Calculated properties

Calculations on rhombohedral CdAlSbTe [R3m] (bands: hse06, direction: fastest, kelvin: 300, field: 100, length: 50) with ensemble Monte Carlo (on r2SCAN's valleys corrected by HSE06) yield a maximum drift velocity of electrons of 0.73 10⁷ cm/s, a field at which electrons reach 90% of their maximum velocity of 41 kV/cm, a fall of the electrons' velocity between the field of its maximum and twice that field of 6 %, a drift velocity of electrons at 100 kV/cm of 0.72 10⁷ cm/s, a mean energy of electrons at 100 kV/cm of 0.296 eV and a mean velocity of electrons over their first 50 nm at 100 kV/cm of 1.29 10⁷ cm/s.
With ensemble Monte Carlo (on r2SCAN's valleys corrected by HSE06), we obtain for cotunnite HfO$_2$ [Pnma] (bands: hse06, direction: fastest, kelvin: 300, field: 100, length: 50) a maximum drift velocity of electrons of 1.49 10⁷ cm/s, a field at which electrons reach 90% of their maximum velocity of 650 kV/cm, a field at the electrons' peak velocity of 930 kV/cm, a fall of the electrons' velocity between the field of its maximum and twice that field of 29 %, a drift velocity of electrons at 100 kV/cm of 0.54 10⁷ cm/s and a mean energy of electrons at 100 kV/cm of 0.046 eV.
Calculations on rhombohedral TlGaF$_6$ [R$\bar{3}$] (bands: hse06, direction: fastest, kelvin: 300, field: 100, length: 50) with ensemble Monte Carlo (on r2SCAN's valleys corrected by HSE06) yield a maximum drift velocity of electrons of 1.39 10⁷ cm/s, a field at which electrons reach 90% of their maximum velocity of 750 kV/cm, a drift velocity of electrons at 100 kV/cm of 0.26 10⁷ cm/s, a mean energy of electrons at 100 kV/cm of 0.042 eV, a mean velocity of electrons over their first 50 nm at 100 kV/cm of 0.26 10⁷ cm/s and an electron mobility along the field by Monte Carlo of 28 cm²/(V s).